Computed values

[WC] B2 NiMn(110) surface (Pm3̄m), 12.2 Å film: net magnetic moment = 2.18 μB/atom
[GGA-PBEsol] orthorhombic LaTaO₄(010) surface, 7.3 Å film: surface energy = 0.73 J/m2
[MS2] GaAl2As2P (Cm), (010) surface, 10.0 Å film: electron affinity = 4.44 eV
[GGA-PBE] zirconium vanadium boride (ZrVB₄) (Immm): density of states within about 0.4 eV of the Fermi level = 0.344 states/eV per atom
[GGA-PBE] GeSiO4 (C2221), (110) surface, 10.2 Å film: surface energy = 1.02 J/m2
[GGA-PBE] fcc Cu: density of states within about 0.4 eV of the Fermi level = 0.317 states/eV per atom, Drude plasma energy (mean over directions) = 9.224 eV, resistivity times mean free path, ρλ (mean over directions) = 6.587 10⁻¹⁶ Ω m²; vs observed: plasma energy = 8.7 eV (Drude fit with constant interband permittivity)
[r²SCAN] hafnium molybdenum nitride (HfMoN₂) (P6̄): density of states within about 0.4 eV of the Fermi level = 0.186 states/eV per atom
[r2SCAN+rVV10] Ti2ZrNbSi8 (Cm) (remark: doubtful: it includes the strain energy of another functional's geometry): energy of mixing from TiNbSi4 and TiZrSi4 in the Amm2 structure = 4.834 meV/atom